First-principles data

When a surface Ti atom (bonded to 8 Si, and to Al of the adsorbate; level with the adsorbate-free surface's top heavy atom) beside reacted AlHMe2 (split into C2H6Al (on Si and Ti) and H (on Si and Ti)) on bare C54-TiSi2(001) (coverage 0.64 per nm²) is calculated with r2SCAN on r2SCAN+rVV10 geometries (remark: the thin slab distorts; the surface is metastable, as it has a lower form; other products may be lower), the Bader charge of Ti (ground state) is 1.27 e and the Bader charge of Ti (with the core hole, counting its charge) is 0.87 e. We ran r2SCAN meta-GGA on Ti_i in N5Ta4 (I4/m) and found that its Bader charge of Ti is 1.68 e, its magnetic moment of Ti is 0 μB, its relaxation volume is 4.8 Å³ and its shortest Ti-N distance is 2.15 Å. When a surface Ti atom (bonded to 6 O; 1.5 Å below the adsorbate-free surface's top heavy atom) beside intact adsorbed trisilylamine on hydroxylated anatase TiO2(001) surface (4.7 terminal OH/nm²) (adsorption density 0.78 nm⁻²) is calculated with r2SCAN on r2SCAN+rVV10 geometries (remark: the real surface's full reconstruction is left out; less sure, as electrons probably drifted into a level that the hole pulls down), the Bader charge of Ti (with the core hole, counting its charge) is 2.12 e. We ran r2SCAN on r2SCAN+rVV10 geometries on a surface Ti atom (bonded to 5 N, and to Ga of the adsorbate; 0.1 Å below the adsorbate-free surface's top heavy atom) beside intact adsorbed GaCl3 on clean TiN(100) (adsorption density 0.86 nm⁻²) (remark: partly dissociated, with a bond stretched by over 18%; at best metastable, as a reacted form is lower) and found that its Bader charge of Ti (ground state) is 1.81 e and its Bader charge of Ti (with the core hole, counting its charge) is 1.43 e. When a Ti atom (in Br3Ti; bonded to 3 Br, and to 3 Ni and Si of the surface) of reacted TiBr4 (split into Br3Ti (on Ni and Si) and Br (on Si)) on clean NiSi(010) (Pnma setting, b the shortest axis) (adsorption density 0.89 nm⁻²) is calculated with r2SCAN on r2SCAN+rVV10 geometries (remark: the thin slab distorts; the surface is metastable, as it has a lower form; other products may be lower), the Bader charge of Ti (ground state) is 1.51 e, the Bader charge of Ti (with the core hole, counting its charge) is 1.14 e and the adsorbate's gain of Bader electrons with the core hole (which overstates the charge transfer) is 1.26. When Ti migration by the interstitial mechanism in NbN (P-6m2) is calculated with r2SCAN meta-GGA, the Bader charge of Ti (at the transition state) is 0.99 e, the magnetic moment of Ti (at the transition state) is 0.13 μB, the relaxation volume (at the transition state) is 22.0 Å³, the shortest Ti-N distance (at the transition state) is 1.89 Å and the shortest Ti-Nb distance (at the transition state) is 2.08 Å. We ran r2SCAN meta-GGA on a Ti atom (bonded to 5 N at 2.00 to 2.16 Å and 1 F at 2.10 Å; bonded to the added F; in the electrode's outer plane) at F on O's site (1.9 Å into the amorphous ZrO2 from the electrode's outer plane) in a stack of amorphous ZrO2 between TiN(001) electrodes with 5.2 more O per nm² (remark: one small model of the interface) and found that its Bader charge of Ti (ground state) is 1.97 e. We ran r2SCAN on r2SCAN+rVV10 geometries on a Ti atom (in Cl3Ti; bonded to 3 Cl, and to P of the surface) of the adsorbed product of the step TiCl4 → TiCl3* + Cl* on bare InP(110) (coverage 0.68 per nm²) (remark: the product may have lower forms) and found that its Bader charge of Ti (ground state) is 1.83 e. We ran r2SCAN meta-GGA on titanium interstitial in amorphous HfSiO4 (charge state q = 0, lowest-energy site per supercell, averaged over supercells) (remark: a learned potential made the glass) and found that its Bader charge of Ti is 1.43 e and its net spin moment is 2 μB. We ran r2SCAN on r2SCAN+rVV10 geometries on a surface Ti atom (bonded to H and 9 Ti, and to O of the adsorbate; 0.1 Å above the adsorbate-free surface's top heavy atom; one of 2 alike) beside reacted EtOH (split into C2H5O (on Ti) and H (on Ti)) on pristine titanium (0001) substrate (adsorption density 0.84 nm⁻²) (remark: other products may be lower) and found that its Bader charge of Ti (ground state) is 0.51 e and its Bader charge of Ti (with the core hole, counting its charge) is -0.18 e.